SrLaAu2P2 in P-3m1, No. 164; DFT (r2SCAN); volume per atom 23 Å³/atom
Na2AcYTe2S2 in P2/m, No. 10; DFT (PBEsol); volume per atom 30 Å³/atom
SrSnSe2 in R-3m, No. 166; DFT (LDA); elastic Debye temperature θD 253.6 K
Hf4GeSi in I422, No. 97; DFT (LDA); electronic density of states near the Fermi level (within about 0.2 eV) 0.409 states/eV per atom
LiTiPtGa in F-43m, No. 216; hybrid DFT (HSE06) (remark: doubtful: it includes the strain energy of another functional's geometry); heat of formation -0.9 eV atom⁻¹
SnGe in P-3m1, No. 164; DFT (r2SCAN); cell parameter a 4.311 Å; c-axis lattice parameter 7.210 Å; D_calc 5.476 g/cm^3; average nearest-neighbor distance 2.626 Å; minimum first-shell distance around Sn 2.659 Å; d_max from Sn to its first coordination shell 2.749 Å
HfTiGe in I4/mmm, No. 139; HSE12s; volume per atom 18 Å³/atom
Ca3AlN in Pm-3m, No. 221, on the lattice of Ca3GaN; DFT (PBEsol); lowest ω_opt(Γ) (< 0 if imaginary) 152.3 cm⁻¹; electron-phonon interaction constant lambda 0.285; electron mean free path at 300 K 5.525 nm
K2Cd2OSe2 in C2/m, No. 12; vdW-DF-cx; volume per atom 25 Å³/atom
TiTa4 in R-3m, No. 166, -2.4% biaxial strain in the (0001) plane; PET-OMAD-S (machine-learned potential); lowest ω_opt(Γ) (< 0 if imaginary) 87.45 cm⁻¹
TiAl3-type Pd3In, at 5 GPa; DFT (PBEsol); calculated band gap 0.0 eV
SrCaAu2Al2 in P-3m1, No. 164; BEEF-vdW; electronic density of states near the Fermi level (within about 0.2 eV) 0.630 states/eV per atom
Ca4PBiBr2 in P2/m, No. 10; PET-OMAD-S (machine-learned potential); K0 30 GPa
WMo2Pt in P4/mmm; DFT (PBEsol) (remark: without LO-TO splitting); highest optical phonon frequency at Γ 234 cm⁻¹
TiMn2Ga in Fm-3m, No. 225, +1.2% biaxial strain in the (001) plane; DFT (LDA) (remark: doubtful); electronic density of states near the Fermi level (within about 0.2 eV) 0.729 states/eV per atom; mean Fermi velocity ⟨vF⟩ 1.637 10⁵ m/s; spin polarization around the Fermi energy -73.37 %; highest spin magnetic moment among all atomic sites 1.831 Bohr magnetons
In2B2PAs3 in Cm, No. 8; TASK; harmonic mean of the directional hole effective masses 0.212 m0